[HSE06 on r2SCAN geometries] amorphous phase of InGaZnO4 (3 K/ps quench), O atom (bonded to 1 Ga and 2 Zn; to 1 In, 1 Ga and 2 Zn without the defect; 3.43 Å from the defect) at an O vacancy (charge +2; the missing O was bonded to 1 In, 1 Ga and 1 Zn; nearest metals Zn at 2.3 Å, Zn at 2.8 Å, Ga at 3.0 Å, Ga at 3.0 Å and In at 3.2 Å) (remark: such values missed their lab check; a learned potential made the glass): electric quadrupole coupling constant C_Q of the O-17 nucleus = 4.93 MHz